WC gives a neutral Si vacancy (site 5 of 5) in Sn3Ge4Si5 (space group Pm) (24-atom cell, from the pure elements) (remark: doubtful: it includes the strain energy of another functional's geometry) a formation energy of 1.4 eV.

hybrid DFT (HSE06) predicts that the neutral oxygen vacancy in cubic CaCu$_{7}$O$_{12}$ (space group Im$\bar{3}$, #204) (40-atom supercell, referenced to the pure elements) (remark: doubtful: it includes the strain energy of another functional's geometry) has a formation energy of -0.2 eV.

DFT (r2SCAN) predicts that neutral antisite copper on the silicon sublattice in monoclinic Cu$_{2}$SiTe$_{3}$ (space group Cm, #8) (30-atom supercell, referenced to the pure elements) has a formation energy of -0.1 eV.

r²SCAN+SOC gives neutral antisite strontium on the titanium sublattice in cubic Sr$_{2}$TiTaO$_{6}$ (space group Fm$\bar{3}$m, #225) (40-atom supercell, referenced to the pure elements) a formation energy of 5.0 eV.

r²SCAN+rVV10 predicts that the neutral zirconium vacancy (14-fold site) in hexagonal Zr$_{6}$NiGa$_{2}$ (space group P$\bar{6}$2m, #189) (27-atom supercell, referenced to the pure elements) has a formation energy of 3.0 eV.

DFT (r2SCAN) gives neutral antisite magnesium on the indium sublattice in tetragonal Mg$_{2}$NbIn (space group P4/mmm, #123) (32-atom supercell, referenced to the pure elements) a formation energy of 0.9 eV.

DFT (PBEsol) predicts that the neutral palladium vacancy in orthorhombic La$_{5}$PdCu$_{2}$ (space group Fmmm, #69) (32-atom supercell, referenced to the pure elements) has a formation energy of 2.1 eV.

DFT (PBEsol) gives the neutral radium vacancy in tetragonal RaMn$_{2}$Bi$_{2}$ (space group I4/mmm, #139) (25-atom supercell, referenced to the pure elements) a formation energy of 2.8 eV.

PET-OMAD-S+D3(BJ) (machine-learned potential) predicts that neutral antisite phosphorus on the arsenic sublattice (site 1 of 3) in orthorhombic Ga$_{8}$PAs$_{7}$ (space group Fmm2, #42) (32-atom supercell, referenced to the pure elements) has a formation energy of -0.2 eV.

DFT (r2SCAN) gives neutral interstitial phosphorus in trigonal Hf$_{4}$Bi$_{2}$AsP (space group P$\bar{3}$m1, #164) (32-atom supercell, referenced to the pure elements) a formation energy of 2.9 eV.

r²SCAN+rVV10 gives the neutral sulfur vacancy (site 7 of 7) in rhombohedral Nb$_{3}$MoS$_{7}$Se (space group R3m, #160) (36-atom supercell, referenced to the pure elements) a formation energy of 2.6 eV.

r²SCAN+D3(BJ)+SOC gives neutral interstitial tellurium in monoclinic Hf$_{4}$Se$_{5}$Te$_{3}$ (space group Pm, #6) (24-atom supercell, referenced to the pure elements) (remark: doubtful: it includes the strain energy of another functional's geometry) a formation energy of 2.7 eV.

DFT (PBEsol) predicts that a neutral He interstitial in Ba2ZrS2Te2 (space group I4/mmm) (35-atom cell, from the pure elements) has a formation energy of 0.6 eV.

DFT (r2SCAN) predicts that the neutral niobium vacancy (next to 4 Nb and 4 Ta) in monoclinic Ta$_{3}$Nb$_{8}$ (space group C2/m, #12) (Ta-rich case, periodic cell with 33 atoms) has a formation energy of 3.0 eV.

DFT (r2SCAN) gives a neutral Bi vacancy in BaCuBiAs (space group P4/nmm) (32-atom cell, from the pure elements) (remark: doubtful) a formation energy of 0.6 eV.

hybrid DFT (HSE06) predicts that neutral interstitial cesium in tetragonal cesium strontium fluoride (space group P4/mbm, #127) (30-atom supercell, referenced to the pure elements) (remark: doubtful: it includes the strain energy of another functional's geometry) has a formation energy of 4.9 eV.

DFT (r2SCAN) predicts that a neutral H interstitial in RhCo3Al4 (space group P4/mmm) (32-atom cell, from the pure elements) (remark: doubtful: the run may have ended in a false, metastable or unconverged electronic or spin state) has a formation energy of 0.4 eV.

DFT (PBEsol) predicts that the neutral chlorine vacancy in a sheet of aluminium oxychloride (24-atom supercell, referenced to the pure elements) has a formation energy of 3.7 eV.

MS1 predicts that a neutral Se vacancy (5-fold site) in Ca6YSe8 (space group Fm-3m) (30-atom cell, from the pure elements) (remark: doubtful: it includes the strain energy of another functional's geometry) has a formation energy of 0.5 eV.

SevenNet-l3i5+D3(BJ) (machine-learned potential) predicts that a neutral oxygen interstitial defect in hexagonal Ba$_{3}$As$_{2}$P (space group P$\bar{6}$2m, #189) (36-atom supercell, referenced to the pure elements) has a formation energy of -2.9 eV.

DFT (PBEsol) predicts that a neutral Li interstitial in Sr2MgS3 (space group P-3m1) (24-atom cell, from the pure elements) has a formation energy of 1.4 eV.

HSE06+D3(BJ) gives a neutral Hf interstitial in HfZrS2Se2 (space group P2/m) (24-atom cell, from the pure elements) (remark: doubtful: it includes the strain energy of another functional's geometry) a formation energy of -1.4 eV.

hybrid DFT (HSE06) predicts that the neutral aluminum vacancy in trigonal Zr$_{3}$RhCu$_{2}$Al$_{3}$ (space group P31m, #157) (27-atom supercell, referenced to the pure elements) (remark: doubtful: it includes the strain energy of another functional's geometry) has a formation energy of 3.1 eV.

DFT (r2SCAN) gives a neutral Zn vacancy in RuCu3Zn4 (space group P4/mmm) (32-atom cell, from the pure elements) a formation energy of 1.5 eV.

DFT (r2SCAN) gives the neutral tellurium vacancy in vacancy-ordered double perovskite cesium hexabromotellurate (space group Fm$\bar{3}$m, #225) (36-atom supercell, referenced to the pure elements) a formation energy of 4.0 eV.

DFT (PBEsol) predicts that a neutral lithium interstitial defect in triclinic LaTl$_{5}$S$_{4}$ (space group P$\bar{1}$, #2) (30-atom supercell, referenced to the pure elements) has a formation energy of -0.9 eV.

vdW-DF3-opt1 predicts that a neutral Zr vacancy (site 3 of 3) in Hf3Zr3C2N4 (space group P3m1) (36-atom cell, from the pure elements) (remark: doubtful: it includes the strain energy of another functional's geometry) has a formation energy of 5.4 eV.

DFT (PBEsol) gives neutral antisite titanium on the scandium sublattice in tetragonal ScHf$_{2}$Zr$_{4}$Ti (space group P4/mmm, #123) (32-atom supercell, referenced to the pure elements) a formation energy of 0.1 eV.

rVV10 predicts that a neutral Co vacancy (next to 4 Co, 2 Nb, 4 Ru and 2 Ta) in Ta2NbRu4Co5 (space group Pm) (24-atom cell, from the pure elements) (remark: doubtful: it includes the strain energy of another functional's geometry) has a formation energy of 1.8 eV.

TM gives a neutral Ag-on-Al antisite (next to 3 Ir) in IrAg2CuAl4 (space group P3m1) (32-atom cell, from the pure elements) (remark: doubtful: it includes the strain energy of another functional's geometry) a formation energy of 1.8 eV.

vdW-DF2 predicts that the neutral arsenic vacancy (site 5 of 6) in orthorhombic Ga$_{3}$Al$_{5}$As$_{8}$ (space group Pmm2, #25) (64-atom supercell, referenced to the pure elements) (remark: doubtful: it includes the strain energy of another functional's geometry) has a formation energy of 2.7 eV.

DFT (r2SCAN) gives a neutral P vacancy (site 1 of 3) in In5GaP6 (space group C2) (36-atom cell, from the pure elements) a formation energy of 2.9 eV.